DFT results

With r2SCAN-D4//ωB97X-D3(BJ), we obtain for the gas-phase ligand exchange Nb((CH3)3CN)(N(CH3)2)3 + Al(CH3)3 → Nb((CH3)3CN)(N(CH3)2)2(CH3) + Al(N(CH3)2)(CH3)2 (remark: not checked against measurements) a ΔH_rxn at 298 K of 0.1 kJ/mol.

With rev-vdW-DF2, we obtain for Al(Me-amd)(CH3) adsorbed on Al-terminated θ-CuAl2(001) precovered with 8.2 N per nm² (1.46 nm² cell, Me-amd: N,N'-dimethylacetamidinate) (remark: the surface itself rearranges; the search may have missed a lower arrangement of the layer; may include a further rebuilding of the surface) a length of the C–C bond in the adsorbed state of 1.54 Å.

With optB88-vdW//rev-vdW-DF2, we obtain for the (10-11) surface of Pd2Si (space group P-62m) (outer planes as cut: Pd/Pd/Pd/Pd at depths of 0.0/0.3/0.6/1.1 Å) (remark: not checked against measurements) a work function Φ of 4.9 eV. In experiments on Pd2Si (P-62m), the work function is 5.1 eV (approximate mid-value of reported values).

With r2SCAN + T-matrix and Boltzmann transport, we obtain for As on the Al site (AsAl) in α-aluminum oxide (space group R-3c) (defects of charge +2 at 1×10²⁰ cm⁻³, no scattering by free electrons or holes, mean over crystal directions) (remark: this method missed its lab check on dopants that give free carriers; the defect's scattering is probably a little low) a phonon thermal conductivity at 300 K with mean free paths limited to 20 nm by boundary scattering of 11.4 W/m-K, a phonon thermal conductivity at 300 K with mean free paths limited to 100 nm by boundary scattering of 18.4 W/m-K and a phonon thermal conductivity at 300 K with mean free paths limited to 1000 nm by boundary scattering of 27.2 W/m-K.